Formula	Symmetry	Theory	Modulus of elasticity in shear [GPa]	Modulus of elasticity [GPa]
KCr4O8	I4/m	r2SCAN meta-GGA	59	158
NiPd$_5$Tl$_2$H	#123	DFT (PBEsol)	48	132
KNaPdTe2	Cmc21	r2SCAN+rVV10	12.6	32.8
PrB2O4Cl	P-1	r2SCAN+rVV10	41	107
Ag$_2$MoO$_5$	#88	r2SCAN+U	25	67
Fe7O11	C2/c	r2SCAN+U	85	224
MgScAlSiN$_4$	#7	r2SCAN meta-GGA	89	228
Mg$_{19}$Al$_2$V$_6$O$_{28}$	#146	r2SCAN+U	115	281
La$_2$Ru$_3$Ge	#166	DFT (PBEsol)	33	93
CoCuBe	#123	DFT (PBEsol)	86	225
aeschynite-type DyCrWO$_6$	-	r2SCAN+U	101	257
Li2InAlTe4	Pc	r2SCAN+rVV10	13	33
Mn$_5$Fe$_2$O$_8$	#1	r2SCAN+U	64	168
ZrMnAs$_2$	#164	r2SCAN meta-GGA	15	43
LuCuO$_3$	#2	r2SCAN+U	66.7	175
Al$_2$Sb$_3$F$_{15}$	#157	r2SCAN meta-GGA	12	32
Cu$_4$MgRh$_3$O$_8$	#166	r2SCAN meta-GGA	46	126
NaSrI3	R-3	r2SCAN meta-GGA	6	15
Ni$_2$Fe$_3$Te$_3$	#63	r2SCAN meta-GGA	27	73
LaBiO$_4$	#15	r2SCAN meta-GGA	53	138
Cs$_2$NbCrAs$_4$	#68	r2SCAN meta-GGA	10	26
SrMgTe2	P-3m1	r2SCAN+rVV10	25	63
Mg$_7$VO$_8$	#166	r2SCAN+U	132	313
Li$_3$Co$_2$CrO$_6$	#164	r2SCAN+U	99	245